DFT results

DFT (r2SCAN) run on CrBaS2 in P4/nmm, no. 129, Y at the Ba position, 1/8 substitution finished: substitution energy = 0.97 eV
MS1 run on Al5AsSb4 in I-4, no. 82, Te at the Sb position, 1/16 substitution (remark: doubtful: it includes the strain energy of another functional's geometry) finished: substitution energy = 0.64 eV
DFT-PBEsol run on In2Au3Pd6Sb(001) in Immm, no. 71, film thickness 19.3 Å finished: vacuum work function = 4.88 eV
SevenNet-0 (machine-learned potential) run on Cr5Nb3N4 in P4mm, no. 99, Fe at the Cr position (site 2 of 5), 1/20 substitution finished: substitution energy = 0.41 eV
DFT-PBEsol run on Sc3PTe(010) in P2_1/m, no. 11, film thickness 5.8 Å finished: surface energy γ = 1.36 J/m2
hybrid DFT (HSE06) run on Nb2Ta6CN3 in P2/m, no. 10, neutral vacancy on the Ta sublattice (site 3 of 3), 24 atoms per supercell finished: density of states N(E) averaged over approximately EF ± 0.4 eV = 0.332 states/eV per atom
hybrid DFT (HSE06) run on In4Ga4P7As in Cm finished: theoretical largest energy gap near the Fermi level = 1.429 eV, theoretical E_gap (HOMO-LUMO) = 1.429 eV
hybrid DFT (HSE06) run on Cd2UO5 in C2/c, no. 15, neutral vacancy on the O sublattice (site 3 of 3), relative to the pure elements, supercell of 32 atoms (remark: doubtful: it includes the strain energy of another functional's geometry) finished: defect formation energy = 3.29 eV
optB86b-vdW run on Rb2UO4 in I4/mmm, (100) surface, 10.8 Å film finished: electron affinity = 2.54 eV
hybrid DFT (HSE06) run on CuRhSr2O6, (100) film, ~10 Å thick, outermost O replaced by C (remark: doubtful: the k-points may have missed a band edge, or a crossing of bands) finished: theoretical band gap = 0.39 eV
MGGAC run on Al5Cu4Rh, (110) film, ~9 Å slab cut parallel to {310} of the cubic parent structure, with Ag occupying the outermost Cu sites finished: density of states N(E) averaged over approximately EF ± 0.2 eV = 0.316 states/eV per atom
DFT-PBEsol run on ScLiC2O6 in R-3, no. 148, neutral vacancy on the C sublattice, 30 atoms per supercell finished: theoretical largest energy gap near the Fermi level = 2.471 eV, theoretical E_gap (HOMO-LUMO) = 0.568 eV